DFT results

r²SCAN+U run on orthorhombic Cu₂La₂O₅ (space group Pbam) finished: max. atomic moment = 0.64 Bohr magnetons, magnetisation μ0M = 0.00 T
r2SCAN run on ErCoGe (space group P-62m) (remark: 4f moments left out; the magnetic order is undecided) finished: max. atomic moment = 1.66 Bohr magnetons, magnetisation μ0M = 0.00 T, absolute spin polarisation at the Fermi level = 0.00 %, energetic preference for ferromagnetism over the lowest-lying alternative ordering = -85 meV per magnetic atom